thermal ALD of Ni2Si on Ni-terminated δ-Ni2Si(100) (axes b < a < c) from Ni(EtCp)2, then SiH4, doses: 10 Pa for 2 s then 100 Pa for 10 s, with 5 s purges by a mean-field microkinetic model on rev-vdW-DF2 (worse than guessing on published processes) (remark: this model missed its lab check; growth from the precursor alone may be false; the model has no sink for the precursor's carbon, so any that stays limits growth; saturation is unsure, as dense layers rebuild the surface; no growth of Ni2Si, with solid C favoured; that may be false, as this functional puts deposition too far uphill) -> net GPC (Ni, 100 °C) 0.00 atoms/nm², net GPC (Si, 100 °C) 0.0081 atoms/nm²
thermal ALD of NiSi2 on Si-terminated NiSi2(111) from Ni(iPr-dad)2, then SiHCl3, then H2, doses: 10 Pa for 2 s then 100 Pa for 10 s then 100 Pa for 10 s, with 5 s purges, iPr-dad: 1,4-diisopropyl-1,4-diazabutadiene by a mean-field microkinetic model on optB88-vdW//rev-vdW-DF2 (worse than guessing on published processes) (remark: this model missed its lab check; growth from the precursor alone may be false; the model has no sink for the precursor's carbon, so any that stays limits growth; some by-products' volatility is assumed; saturation is unsure, as dense layers rebuild the surface; no growth of NiSi2, with solid Si3N4 favoured; that may be false, as this functional puts deposition too far uphill; not yet steady) -> net GPC (Ni, 200 °C) 0.0087 atoms/nm², net GPC (Si, 200 °C) -0.016 atoms/nm²
thermal ALD of NiSi on Ni/Si-terminated NiSi(111) from Ni(dmap)2, then SiH3Cl, doses: 10 Pa for 2 s then 100 Pa for 10 s, with 5 s purges, dmap: 1-dimethylamino-2-propoxide by a mean-field microkinetic model on optB88-vdW//rev-vdW-DF2 (worse than guessing on published processes) (remark: this model missed its lab check; the precursor already loosens a ligand as it lands; the model has no sink for the precursor's carbon, so any that stays limits growth; saturation is unsure, as dense layers rebuild the surface; no growth of NiSi, with solid C favoured; that may be false, as this functional puts deposition too far uphill; not yet steady) -> net GPC (Ni, 200 °C) 0.033 atoms/nm², net GPC (Si, 200 °C) 0.016 atoms/nm²